r2SCAN shifted to the HSE06 gap run on Mg3O4Rb2 (#15) finished: direct absorption onset at α = 1 μm⁻¹ = 4.79 eV, calculated offset of the absorption onset above the band gap = 0.20 eV, direct absorption onset at α = 10 μm⁻¹ = 5.69 eV, absorption coefficient at 589 nm from direct transitions = 0.00 per μm, limiting efficiency of a 0.5-micrometre-thick solar cell based on the direct absorption spectrum = 0.0 %
r2SCAN+U shifted to the HSE06 gap run on CeCl8Pb2Rb (#10) finished: direct absorption onset at α = 1 μm⁻¹ = 5.52 eV, calculated offset of the absorption onset above the band gap = 1.40 eV, direct absorption onset at α = 10 μm⁻¹ = 6.42 eV, absorption coefficient at 589 nm from direct transitions = 0.00 per μm, limiting efficiency of a 0.5-micrometre-thick solar cell based on the direct absorption spectrum = 0.0 %
r2SCAN shifted to the HSE06 gap run on F6MgRbSc (#74) finished: direct absorption onset at α = 1 μm⁻¹ = 8.58 eV, calculated offset of the absorption onset above the band gap = 0.28 eV, direct absorption onset at α = 10 μm⁻¹ = 9.16 eV, absorption coefficient at 589 nm from direct transitions = 0.00 per μm, limiting efficiency of a 0.5-micrometre-thick solar cell based on the direct absorption spectrum = 0.0 %
r2SCAN+rVV10 shifted to the HSE06 gap run on Br6In3NaRb2 (#12) finished: direct absorption onset at α = 1 μm⁻¹ = 3.49 eV, calculated offset of the absorption onset above the band gap = 0.25 eV, direct absorption onset at α = 10 μm⁻¹ = 4.05 eV, absorption coefficient at 589 nm from direct transitions = 0.00 per μm, limiting efficiency of a 0.5-micrometre-thick solar cell based on the direct absorption spectrum = 1.4 %
r2SCAN+rVV10 shifted to the HSE06 gap run on ZnGe2F6 (C2/c) finished: direct absorption onset at α = 1 μm⁻¹ = 5.87 eV, calculated offset of the absorption onset above the band gap = 0.37 eV, direct absorption onset at α = 10 μm⁻¹ = 5.97 eV, absorption coefficient at 589 nm from direct transitions = 0.00 per μm, limiting efficiency of a 0.5-micrometre-thick solar cell based on the direct absorption spectrum = 0.0 %
r2SCAN shifted to the HSE06 gap run on CuLu2O14S2Te2 (#2) finished: direct absorption onset at α = 1 μm⁻¹ = 4.71 eV, calculated offset of the absorption onset above the band gap = 0.32 eV, direct absorption onset at α = 10 μm⁻¹ = 6.34 eV, absorption coefficient at 589 nm from direct transitions = 0.00 per μm, limiting efficiency of a 0.5-micrometre-thick solar cell based on the direct absorption spectrum = 0.0 %
r2SCAN+rVV10 shifted to the HSE06 gap run on Br8Ca3Cs2 (#12) finished: direct absorption onset at α = 1 μm⁻¹ = 5.81 eV, calculated offset of the absorption onset above the band gap = 0.13 eV, direct absorption onset at α = 10 μm⁻¹ = 6.49 eV, absorption coefficient at 589 nm from direct transitions = 0.00 per μm, limiting efficiency of a 0.5-micrometre-thick solar cell based on the direct absorption spectrum = 0.0 %
r2SCAN+U shifted to the HSE06 gap run on BaCoNd2O5 (#71) (remark: 4f levels left out) finished: direct absorption onset at α = 1 μm⁻¹ = 3.78 eV, calculated offset of the absorption onset above the band gap = 0.75 eV, direct absorption onset at α = 10 μm⁻¹ = 5.04 eV, absorption coefficient at 589 nm from direct transitions = 0.00 per μm, limiting efficiency of a 0.5-micrometre-thick solar cell based on the direct absorption spectrum = 0.7 %
r2SCAN+U shifted to the HSE06 gap run on CaCoNa2O4 (#82) finished: direct absorption onset at α = 1 μm⁻¹ = 2.91 eV, calculated offset of the absorption onset above the band gap = 0.04 eV, direct absorption onset at α = 10 μm⁻¹ = 3.31 eV, absorption coefficient at 589 nm from direct transitions = 0.00 per μm, limiting efficiency of a 0.5-micrometre-thick solar cell based on the direct absorption spectrum = 5.0 %
r2SCAN+U shifted to the HSE06 gap run on F6FeGeRb2 (#71) finished: direct absorption onset at α = 1 μm⁻¹ = 4.82 eV, calculated offset of the absorption onset above the band gap = 0.80 eV, direct absorption onset at α = 10 μm⁻¹ = 5.30 eV, absorption coefficient at 589 nm from direct transitions = 0.00 per μm, limiting efficiency of a 0.5-micrometre-thick solar cell based on the direct absorption spectrum = 0.0 %
r2SCAN+rVV10 shifted to the HSE06 gap run on C10H17N5O5 (P21) finished: direct absorption onset at α = 1 μm⁻¹ = 5.44 eV, calculated offset of the absorption onset above the band gap = 0.21 eV, direct absorption onset at α = 10 μm⁻¹ = 5.83 eV, absorption coefficient at 589 nm from direct transitions = 0.00 per μm, limiting efficiency of a 0.5-micrometre-thick solar cell based on the direct absorption spectrum = 0.0 %
r2SCAN shifted to the HSE06 gap run on Cs2F8U (#44) finished: direct absorption onset at α = 1 μm⁻¹ = 4.65 eV, calculated offset of the absorption onset above the band gap = 0.02 eV, direct absorption onset at α = 10 μm⁻¹ = 4.75 eV, absorption coefficient at 589 nm from direct transitions = 0.00 per μm, limiting efficiency of a 0.5-micrometre-thick solar cell based on the direct absorption spectrum = 0.0 %